DFT results

crystal	symmetry	case	method	result
MgCr5Se8	F-43m	-	r²SCAN	d ln μ/d ln V of the magnetic moment μ 0.38; bulk modulus of elasticity 73.4 GPa
CrSnO4	C2/m	119Sn Mössbauer spectrum	r²SCAN	Sn IS vs. CaSnO3 or SnO2 0.10 mm/s; Sn Mössbauer ΔEQ 0.42 mm/s; EFG Vzz (Sn) -4.79 ×10²¹ V/m²; (Vxx − Vyy)/Vzz at the Sn site 0.53
BaAu2GeSe2S2	C2	-	r²SCAN+rVV10	hole effective mass at 2° from the c axis 0.29 m₀; effective hole mass along a direction tilted 2° from the normal to the b–c plane 0.47 m₀; m*h,b 1.7 m₀
CaMg2Ga2	I4/mmm	-	r²SCAN	reflection dip wavelength λ_dip 440 nm; reflectivity at the bottom of the spectral dip 42 %
VRh6Sb	P4/mmm	-	r²SCAN	number of electrons in occupied 5p states per Sb atom 3.1; mean energy of the filled antimony 5p states measured from the Fermi level -5.14 eV
La5In3	I4/mcm	-	r²SCAN	ΔEf -0.55 eV/atom
La4RhIrSe2	P2/m	-	r²SCAN+rVV10	resistivity–mean free path product along the worst axis 20.8 ×10⁻¹⁶ Ω m²
Ba3Sr2Pt2	C2/m	-	r²SCAN	interband contribution to ε2 at 3 eV 5.9; interband contribution to ε2 at 5 eV 3.5